Simulation summary

BiMg2VO6 [Cmcm]; r2SCAN+rVV10; formation energy: -2.52 eV/atom